Calculated properties

We ran a mean-field microkinetic model on RPBE//rev-vdW-DF2 (worse than guessing on published processes) on thermal ALD of Cu on Cu(111) from [Cu(Me-amd)]2, then CH3CH2I, then H2 (doses: 10 Pa for 2 s then 100 Pa for 10 s then 100 Pa for 10 s, with 5 s purges, Me-amd: N,N'-dimethylacetamidinate) (remark: this model missed its lab check; the precursor already loosens a ligand as it lands; the model has no sink for the precursor's carbon, so any that stays limits growth; etching; that may be false, as this functional puts deposition too far uphill; etching may be this functional's error) and found that its net growth per cycle (GPC) of Cu at 400 °C is -1.2 atoms/nm².